Computed values

We ran RPBE on IrNiGe2 (space group Pmc21) (remark: doubtful: it includes the strain energy of another functional's geometry) and found that its formation energy is -0.14 eV per atom.
When rhombohedral Sc2In2AlN5 (space group R3m, rhombohedral) (+2.4% biaxial strain in (0001), no Poisson relaxation) is calculated with PET-OMat-S (machine-learned potential), the energy relative to the unstrained cell is 18.68 meV/atom and the mean in-plane stress, positive in tension is 10.25 GPa.